DFT results

GGA-PBEsol predicts that Rb2ZrClBr5 in I4mm, no. 107 has a median energy of optical transitions of 7.282 eV.